Q: What does hybrid DFT (HSE06) give for Ca₂Sr₃Ba₄(010) surface (space group C2/m, no. 12) (13.3 Å film) (remark: doubtful: it includes the strain energy of another functional's geometry)?
A: The surface energy is 0.34 J m-2.

Task: estimate the hybrid DFT (HSE06) result for the (110) surface of CaV3O8 (space group C2/m) (14.0 Å film) (remark: doubtful: it includes the strain energy of another functional's geometry).
Answer: surface energy 1.01 J m-2

Task: estimate the r2SCAN+SOC result for HgCd₂SSe₂(010) surface (space group Cmc2₁, no. 36) (11.0 Å film) (remark: doubtful: it includes the strain energy of another functional's geometry).
Answer: surface energy 0.28 J m-2

Q: What does r2SCAN+rVV10 give for Al₃NiRu₂(101) surface (space group P4/mmm, no. 123) (8.4 Å film)?
A: The surface energy is 2.94 J m-2.

Task: estimate the vdW-DF3-opt2 result for Rh₃Nb₂Mg(101) surface (space group P4/mmm, no. 123) (11.2 Å film) (remark: doubtful: it includes the strain energy of another functional's geometry).
Answer: surface energy 2.33 J m-2

Task: estimate the DFT-LDA result for Au₅Hf(110) surface (space group C2/m, no. 12) (14.4 Å film) (remark: doubtful: it includes the strain energy of another functional's geometry).
Answer: surface energy 2.04 J m-2

Task: estimate the SOGGA result for Co₃Ta(101̄0) surface (space group P6₃/mmc, no. 194) (8.8 Å film) (remark: doubtful: it includes the strain energy of another functional's geometry).
Answer: surface energy 3.33 J m-2

Task: estimate the WC result for La₄Br₅Cl(010) surface (space group C2/m, no. 12) (6.0 Å film) (remark: doubtful: it includes the strain energy of another functional's geometry).
Answer: surface energy 0.53 J m-2

Task: estimate the DFT (PBEsol) result for wolframite TaInO₄(001) surface (5.2 Å film).
Answer: surface energy 1.31 J m-2

Task: estimate the TM result for Ti₂ZrHfN₄(112̄0) surface (space group R3̄m, no. 166) (7.8 Å film) (remark: doubtful: it includes the strain energy of another functional's geometry).
Answer: surface energy 3.09 J m-2

Q: What does WC give for the (110) surface of TaMo2 (space group P4/mmm) (9.0 Å film) (remark: doubtful: it includes the strain energy of another functional's geometry)?
A: The surface energy is 3.15 J m-2.

Q: What does DFT-LDA give for SnRuCe(001) surface (space group C2/m, no. 12) (19.2 Å film) (remark: doubtful: it includes the strain energy of another functional's geometry)?
A: The surface energy is 1.47 J m-2.

Task: estimate the DFT (r2SCAN) result for orthorhombic Cr₂B(010) surface (7.3 Å film).
Answer: surface energy 3.78 J m-2

Task: estimate the DFT-LDA result for InZnY₂(110) surface (space group P4/mmm, no. 123) (12.7 Å film) (remark: doubtful: it includes the strain energy of another functional's geometry).
Answer: surface energy 1.24 J m-2

Q: What does r2SCAN+SOC give for the (010) surface of NbV2W3Mo6 (space group Cmmm) (9.4 Å film) (remark: doubtful: it includes the strain energy of another functional's geometry)?
A: The surface energy is 3.72 J m-2.

Q: What does WC give for Al₆GaAg₂(100) surface (space group C2/m, no. 12) (8.5 Å film) (remark: doubtful: it includes the strain energy of another functional's geometry)?
A: The surface energy is 1.01 J m-2.